Task: estimate the LC-ωPBE-D3(BJ)/SMD//B3LYP-D4 result for HF + Sn(OH)$_{3}$(OSnF$_{2}$(OH)) → SnF$_{3}$(OH) + Sn(OH)$_{4}$ (in water) (undissociated molecules at 1 mol/L in pure water, no explicit solvent) (remark: checked against only a few measurements; the continuum hydrates HF too weakly).
Answer: Gibbs energy of reaction at 25 °C -25.0 kJ/mol